| Crystal | System | Theory | Remark | Result |
|---|---|---|---|---|
| the gas-phase dissociative electron attachment e⁻ + GeH2(SiH3) → GeH(SiH3)⁻ + H | - | PBE0-D3(BJ)//ωB97X-D3(BJ) | not checked against measurements | Eth (thermochemical, 0 K) 0.90 eV |
| O interstitial in an amorphous In-Zn mixed oxide (In:Zn = 5:1 by moles of metal) | at a site where it rests at charge 0 as a peroxide ion, with O bonded to In at 2.24 Å, In at 2.26 Å, In at 2.48 Å, and O bonded to Zn at 1.99 Å, In at 2.16 Å, In at 2.47 Å | HSE06 (relaxed in HSE06) | a learned potential made the glass; not checked against measurements, and a related check on crystals missed; one site in one model; a lower form of another sort isn't counted | effective correlation energy U_eff -0.81 eV |